Computed values

BaSrNH (space group Cm) by LDA (VWN) (remark: doubtful: it includes the strain energy of another functional's geometry) -> ΔE$_{mix}$ vs. P$\bar{3}$m1 Ba$_{2}$NH and P$\bar{3}$m1 Sr$_{2}$NH 4.253 meV per atom